Simulation summary

Crystal	Symmetry	Method	Result
RuRh5	Cmmm	GGA-PBEsol	density of states within about 0.2 eV of the Fermi energy 1.106 states/eV per atom; Hill shear modulus 185.6 GPa; isotropic Young's modulus in the Voigt–Reuss–Hill (VRH) scheme 462.6 GPa; νH 0.246; longitudinal acoustic velocity (polycrystalline average) 6.601 km/s; polycrystalline transverse sound velocity 3.831 km/s
Ba3MgO4	Pm-3m	MACE-MPA-0 (machine-learned potential)	formation energy -2.32 eV/atom